DFT results

NaFeO3 (space group R-3, rhombohedral)
functional: PBEsol
lowest optical phonon at the zone centre (negative if imaginary): 183.0 cm⁻¹

SrO (space group P6_3/mmc, hexagonal), P63/mmc starting geometry
functional: r2SCAN+D3(BJ)
lowest optical phonon at the zone centre (negative if imaginary): 125.4 cm⁻¹
mean electronic relative permittivity: 3.161
long-wavelength refractive index (mean over directions): 1.778
birefringence (extraordinary less ordinary index): 0.005
measured: SrO (Fm-3m): refractive index = 1.87 (average index); SrO (rock salt, Fm-3m): electronic permittivity = 3.3

B5N2P2As (space group R3m, rhombohedral)
functional: PET-OMat-S (machine-learned potential)
lowest optical phonon at the zone centre (negative if imaginary): 129.8 cm⁻¹

TiO2-II (space group Pbcn, orthorhombic), +2.4% strain applied along the [010] axis
functional: r2SCAN
lowest optical phonon at the zone centre (negative if imaginary): 144.4 cm⁻¹
mean electronic relative permittivity: 6.618
long-wavelength refractive index (mean over directions): 2.573
measured: unstrained TiO2 (phase not stated): refractive index = 2.7; unstrained TiO2 (rutile, P42/mnm): electronic permittivity = 7.33 (low temperature)

Mn2CdGe (space group I4mm)
functional: PET-OMat-S (machine-learned potential)
lowest optical phonon at the zone centre (negative if imaginary): 60.76 cm⁻¹

SiO2 (space group Cc, monoclinic), +1.6% (010) biaxial strain, out-of-plane dimension fixed
functional: r2SCAN
lowest optical phonon at the zone centre (negative if imaginary): 35.30 cm⁻¹
mean electronic relative permittivity: 2.111
long-wavelength refractive index (mean over directions): 1.453
measured: unstrained SiO2 (phase not stated): electronic permittivity = 2.3 (square of refractive index); unstrained SiO2 (tridymite, Cc): refractive index = 1.47 (at 589 nm, average over directions)

Mg2GeO4 (space group Cmc2_1, orthorhombic)
functional: rigid-ion Morse (force field)
lowest optical phonon at the zone centre (negative if imaginary): 58.04 cm⁻¹

Cs2RbPF6 (space group Fm-3m, cubic), at the lattice parameters of Cs2RbAsF6
functional: HSE06
lowest optical phonon at the zone centre (negative if imaginary): -240.3 cm⁻¹